First-principles data

According to DFT (PBEsol), the Hf-W-Mn compound Hf4WMn5 (P4/mmm) has an average volume per atom of 14.7 Å3/atom.
According to DFT (PBEsol), V2CrB6 (vanadium chromium boride) (P6/mmm) has an E_form of -0.66 eV atom⁻¹.
According to r2SCAN meta-GGA, DyPtSb (I-4m2) (at 3 GPa) has a magnetization M of 0.00 Bohr magnetons per atom.
According to DFT-LDA, ZrHg2Sb (zirconium mercury antimonide) (I-4m2) ((001) biaxial strain, ε = -0.8%) has an average volume per atom of 20.9 Å3/atom.
According to N12, the Ca-Cd-Pb compound Ca4CdPb2 (R-3m) has a Hill shear modulus of 18.09 GPa, a Young's modulus (Voigt–Reuss–Hill average) of 45.19 GPa, an elastic stiffness constant C11 of 58.53 GPa, an elastic stiffness constant C12 of 17.46 GPa, an elastic stiffness constant C13 of 14.14 GPa and an elastic stiffness constant C33 of 61.32 GPa.
According to HSE12, PdTeO3 (P21/m) (-1% biaxial strain in the (001) plane) has a theoretical band gap of 2.41 eV.
Experiment gives unstrained Cu3AsSe4 (I-42m) a band gap of 0.88 eV (298 K). According to HSE06 hybrid DFT, Cu3AsSe4 (P-43m) (under uniaxial strain of -3% in the [001] direction, other dimensions fixed) has a theoretical band gap of 0.00 eV.
According to r2SCAN meta-GGA, Cu3BiSe4 (copper bismuth selenide) (P-43m) has a density of 6.344 g/cc, an avg. NN distance r_NN of 2.446 angstrom, a lattice parameter a of 5.721 angstrom and a mean distance between the selenium site and the 3 closest atoms of 2.406 angstrom.
At the r2SCAN meta-GGA level, barium dititanate (Pnma) (under uniaxial strain of +1.6% in the [010] direction) shows a conduction-band effective mass of 2.35 m0.
At the GW (G0W0@r²SCAN) level, Sc2In2N3F3 (C2) shows a strong-absorption onset (α = 10 μm⁻¹) of 3.712 eV, a spectral reflectance at 589 nm of 15.04 %, a n(589 nm) of 2.267, an extinction coefficient at 589 nm of 0.000, a n(193 nm) of 2.002 and an extinction coefficient at 193 nm of 1.342.
At the HSE06 hybrid DFT level, VGa2O4 (vanadium gallium oxide) (Imma) shows a theoretical band gap of 0.00 eV.
According to DFT-LDA, the V-Ni compound VNi3 (P63/mmc) has a theoretical band gap of 0.00 eV.
According to PET-MAD-S 1.6 (machine-learned potential), the La-Hg-Ag compound La8Hg2Ag (C2/m) (remark: doubtful: it relaxed to a cell whose proportions differ from the given one's by over 8%) has a Hill shear modulus of 9.90 GPa, a Young's modulus (Voigt–Reuss–Hill average) of 27.28 GPa, a ν_VRH of 0.378, a polycrystalline longitudinal sound velocity of 2.565 km s⁻¹, a S-wave velocity of the polycrystalline material of 1.137 km s⁻¹ and a Debye temperature from elastic wave velocities of 120.4 K.
At the WC level, hexagonal lanthanum oxide (under uniaxial strain of +1% in the [11-20] direction) (remark: doubtful) shows a conduction-band effective mass of 1.33 m0.
At the r2SCAN meta-GGA level, Ti2N2S (Cmc21) (-1% uniaxial strain along [001]) shows a lattice parameter a of 11.42 angstrom, a b of 5.952 angstrom, a lattice constant c of 5.279 angstrom, a density of 2.884 g/cc, an avg. NN distance r_NN of 1.976 angstrom and a shortest Ti–X distance (X in the first shell) of 1.898 angstrom.
According to r²SCAN+D3(BJ), S (P3221) (+4.5% biaxial strain in the (11-20) plane) has an orientationally averaged effective hole mass (harmonic average) of 1.302 m0, a ΔE vs. the undeformed cell of 22.83 meV per atom and a mean biaxial stress (tension positive) of 3.319 GPa.
According to DFT (PBEsol), ZnTiBr6 (zinc titanium bromide) (Fm-3m) has an E_form of -0.99 eV atom⁻¹.
At the r2SCAN meta-GGA level, the V-Fe-Ga compound VFeGa (I4mm) shows a density of electronic states g(E) within roughly 0.2 eV on either side of the Fermi level of 0.500 states/eV per atom, a Fermi velocity averaged over the Fermi surface of 2.215 10⁵ m/s, a Hill shear modulus of 95.16 GPa, a Young's modulus (Voigt–Reuss–Hill average) of 246.6 GPa, an elastic stiffness constant C11 of 334.7 GPa and an elastic stiffness constant C12 of 119.0 GPa.
According to MACE-MPA-0 (machine-learned potential), Rh2SiAs (Pmc21) has a Hill shear modulus of 83.86 GPa, a Young's modulus (Voigt–Reuss–Hill average) of 217.3 GPa, a ν_VRH of 0.295, a polycrystalline longitudinal sound velocity of 5.824 km s⁻¹, a S-wave velocity of the polycrystalline material of 3.139 km s⁻¹ and a Debye temperature from elastic wave velocities of 422.4 K.
At the r2SCAN meta-GGA level, ZrNbSiGe (Pmmm) ((100) biaxial strain, ε = -0.5%) shows a lattice parameter a of 3.779 angstrom, a b of 3.805 angstrom, a lattice constant c of 4.829 angstrom, a density of 6.812 g/cc, an avg. NN distance r_NN of 2.681 angstrom and a shortest Si–X distance (X in the first shell) of 2.681 angstrom.
According to r2SCAN meta-GGA, the Ag-Cu compound AgCu8 (P-31m) (under uniaxial strain of +0.5% in the [1-100] direction) has an average volume per atom of 12.2 Å3/atom.
At the r2SCAN meta-GGA level, the Mg-Sc-Fe compound MgSc2Fe (P4/mmm) ((001) in-plane biaxial strain of +2%, no out-of-plane cell relaxation) (remark: doubtful) shows a Fermi velocity averaged over the Fermi surface of 3.359 10⁵ m/s.
At the DFT (PBEsol) level, ZnO2 (Pa-3) (+3% uniaxial strain along [111], other dimensions held) shows a ΔE vs. the undeformed cell of 6.040 meV per atom and a uniaxial stress (tension positive) of 7.188 GPa.
At the r²SCAN0 level, AuCuBr6 (gold copper bromide) (R-3) (remark: doubtful) shows a theoretical E_g^dir of 1.078 eV.
According to HSE06+D3(BJ), iron tetrachloride (I-42m) has a magnetization M of 0.80 Bohr magnetons per atom.
At the M06-SX level, Pb2Cd3SnS6 (lead cadmium tin sulfide) (P3m1) shows an average volume per atom of 23.1 Å3/atom.
According to DFT (PBEsol), CsAuS2 (cesium gold sulfide) (Cmcm) has an E_form of -0.62 eV atom⁻¹.
According to r²SCAN+rVV10, MoVS3Se (Pm) has a density of 4.922 g/cc, an avg. NN distance r_NN of 2.381 angstrom, a lattice parameter a of 5.815 angstrom, a b of 3.205 angstrom, a lattice constant c of 5.830 angstrom and a conventional-cell β of 90.14 degrees.
According to r²SCAN+D4, C6Cl8O4 (P-1) (P = 3 GPa) (remark: doubtful) has an orientationally averaged effective hole mass (harmonic average) of 3.508 m0.
According to MACE-MPA-0 (machine-learned potential), the Fe-Ga-Sn compound FeGaSn (Pmmm) (remark: not the ground state) has a bulk modulus of 78 GPa.
At the r2SCAN meta-GGA level, Pt2NiCu3 (C2/m) shows a bulk modulus of 210 GPa.
At the rVV10 level, C8H12N4 (P-1) (under uniaxial strain of -2.4% in the [001] direction) shows a theoretical E_g^dir of 2.985 eV.